With r²SCAN, we obtain for As2Te3 (R-3c) (on the lattice of Sb2Te3) a calculated energy gap of 0.39 eV. Experimentally, unstrained As2Te3 (amorphous) has an optical gap of 0.83 eV (298 K, Tauc gap).
Calculations on Sr4Al6O12Te (I-43m) with MACE-MPA-0 (machine-learned potential) yield a cell volume per atom of 18.6 Å³/atom.